Computed values

hexagonal Rh6CaAs4 in P-6m2, Si_As (9-fold site), on 1 of 12 sublattice sites; hybrid DFT (HSE06); DOS near EF (about ±0.4 eV): 0.336 states/eV per atom
Ta2Si in I4/mcm, W substituting for Si, 1 in 8; r²SCAN+SOC; DOS near EF (about ±0.4 eV): 0.605 states/eV per atom
orthorhombic ZnHf3O in Cmcm; DFT (PBEsol); DOS near EF (about ±0.4 eV): 0.608 states/eV per atom
PdCu2Sn2 in P-6m2, Li substituting for Pd, 1 in 6; DFT (PBEsol); DOS near EF (about ±0.4 eV): 0.325 states/eV per atom
tetragonal WTaGeSi3 in P4mm, neutral W_Ta, 24-atom simulation cell; TM; DOS near EF (about ±0.4 eV): 0.236 states/eV per atom
Chevrel-phase Mo6SrS8; DFT (r2SCAN); DOS near EF (about ±0.4 eV): 0.498 states/eV per atom
monoclinic In2Sb2Ga2Te9 in C2/m; rev-vdW-DF2; DOS near EF (about ±0.4 eV): 0.335 states/eV per atom
tetragonal Cr4Mo2NbZrC4 in I4mm; DFT (PBEsol); DOS near EF (about ±0.4 eV): 0.625 states/eV per atom; Voigt–Reuss–Hill shear modulus: 156.0 GPa; Hill Young's modulus EH: 393.9 GPa; highest Γ-point phonon frequency of the simulation cell: 720.9 cm⁻¹; E_mix (ref. NbMoCr2C2 and ZrMoCr2C2, both P4mm): -0.997 meV/atom; Poisson's ratio (Voigt–Reuss–Hill average): 0.263